| Compound | Case | Functional | Remark | Integrated s spin density within the atom's PAW sphere [electrons] | on-site p spin magnetisation within the PAW radius [electrons] | net spin of d character in the atom's projector augmented-wave sphere [electrons] |
|---|---|---|---|---|---|---|
| a-InGaZnO4 | Zn atom (neighbours O at 1.94, 2.00, 2.03 and 2.09 Å; H at 1.72 Å; nearest metal Zn at 2.85 Å; 1.72 Å from the defect) at interstitial H (charge 0; as H on metal; nearest metals Zn at 1.7 Å, In at 2.1 Å, In at 2.7 Å, In at 3.1 Å and Ga at 3.3 Å) | LAK on r2SCAN geometries | a learned potential made the glass; the structure isn't a minimum in HSE06; this form is never the stable one in HSE06 | -0.008 | -0.005 | 0.080 |